First-principles data

Compound	Symmetry	Functional	Result
CsZn4Ga3Al2Te3Se9	P1	r²SCAN+rVV10	computed band gap 2.33 eV
Fe5Pt3	Cmmm, orthorhombic	r2SCAN	formation enthalpy -0.24 eV/atom
ClNbS4SeW2	R3m, rhombohedral	r²SCAN+rVV10	bulk modulus B0 56 GPa
Cl8FGdLa23O31	Cm, monoclinic	r2SCAN	average volume per atom 20.0 A^3/atom